DFT results

V2MoFe [P4/mmm], neutral V vacancy, 32-atom cell, from the pure elements / HSE06 (remark: doubtful: it includes the strain energy of another functional's geometry) / E_f: 4.03 eV
ordered Hf0.5Zr1.5TaN3 [Cm, monoclinic], O substitutional on N (next to 2 Hf, 2 Ta and 2 Zr), substitution level 1/18 / MACE-MPA-0 (machine-learned potential) / substitutional energy: -1.25 eV
GaInTe3 [Cc, monoclinic], (0 1 0) face, 6.4 Å slab / HSE12s / electron affinity (EA): 4.47 eV
antifluorite rubidium monoxide, (1 1 0) face, 4.7 Å slab / r²SCAN / calculated Eg: 1.03 eV
barite (barium sulfate), neutral S vacancy, supercell size: 48 atoms / HSE06 (remark: doubtful) / calculated max. energy gap near EF: 3.257 eV
K2NiTe2 [C2/m, monoclinic] / PET-OMat-S (machine-learned potential) / mean atomic volume: 31.9 Å³ per atom
Au9Cu2Ag [Cmmm] / r²SCAN / formation energy from the elements: -0.02 eV atom⁻¹
aluminum nitride [F-43m, cubic], Ni substitutional on Al, substitution level 1/27 / CAM-B3LYP / calculated energy separation between the highest filled and lowest empty states: 5.788 eV / total magnetization of the cell: 3 Bohr magnetons / largest on-site spin moment: 1.878 Bohr magnetons
Ca2Ga2Sr [I4/mmm, tetragonal] / PBEsol / formation energy from the elements: -0.30 eV atom⁻¹
ordered Ga0.5Al1.5NP [Cm, monoclinic], (0 1 0) face, 6.9 Å slab / r²SCAN / ionisation energy: 5.46 eV
LaP2Sb [Cm, monoclinic], (0 1 0) face, 15.9 Å slab / LAK / electron affinity (EA): 4.27 eV
Al5CoNi2Ru2 [P4mm, tetragonal], (1 1 0) face, 8.3 Å slab / LDA / electronic density of states near the Fermi level (within about 0.2 eV): 0.570 states/eV per atom
BaBiFS2 [P4/nmm, tetragonal], (1 0 0) face, 10.5 Å slab / vdW-DF3-opt1 / electron affinity (EA): 4.61 eV
AlHfPt5 [P4/mmm, tetragonal], Ni substitutional on Pt (11-fold site), substitution level 1/20 / HISS / electronic density of states near the Fermi level (within about 0.4 eV): 0.224 states/eV per atom
SrCaAuAg [F-43m] / MS0 (remark: doubtful: it includes the strain energy of another functional's geometry) / formation energy from the elements: -0.49 eV atom⁻¹
Zn12SbAs7O24 [P1] / r²SCAN / formation energy from the elements: -1.51 eV atom⁻¹